Crystal & System & Method & Lowest Wiberg bond order from Fe to the ligand's carbonyl O & Highest Wiberg bond order from Fe to the ligand's carbonyl O & Lowest Fe–H2O bond order (Wiberg) & WBI_max(Fe–OH₂) \\
\hline
aqueous [Fe(C5H7O2)2(H2O)2]⁺ ion & octahedral, sextet, ligand bound by 4 carbonyl O; ligand, in any protonation state: acetylacetonate & ωB97M-V/SMD//B3LYP-D4 with no outer waters & 0.30 & 0.36 & 0.17 & 0.18 \\